Within r2SCAN+rVV10, AcLaSe4Y2 in P2/m is found to have a wavelength (dip in reflectance) of 410 nm and a reflectance (dip in reflectance) of 6 %.
ordered Ba0.8Ca0.2Mg in P4/mmm was studied in r²SCAN, where its wavelength (dip in reflectance) equals 700 nm and its reflectance (dip in reflectance) equals 49 %.
Within r²SCAN, Ag2Zn7Ga2 in C2/m is found to have a wavelength (dip in reflectance) of 580 nm and a reflectance (dip in reflectance) of 74 %.
Within r²SCAN, Ag5Mg7Y in Imm2 is found to have a wavelength (dip in reflectance) of 440 nm and a reflectance (dip in reflectance) of 55 %.